Simulation summary

| Compound | Space group | experiment | Theory | Result |
|---|---|---|---|---|
| beta-tin Ge | No. 141 | Ge (diamond, Fd-3m): density = 5.3267 g/cm³ (300 K) | HSE06 | mass density 6.50 g/cm3 |
| Cs4LiCl5 | P4/m | - | r2SCAN+rVV10 | computed bandgap energy 5.5 eV |
| orthorhombic BaSr2F6 | No. 71 | - | PBE0 | net magnetic moment μ 0.0 μB per atom |
| LiSiP | Cmcm | - | HSEsol | cell volume per atom 17 A^3/atom |